DFT results

* Au2GaGe2 (space group Cmc21), on the lattice of Au2GaSn2: HSEsol density of states within about 0.2 eV of the Fermi energy 0.225 states/eV per atom
* CaMgPd2Si2 (space group P-3m1): optB88-vdW density of states within about 0.2 eV of the Fermi energy 0.414 states/eV per atom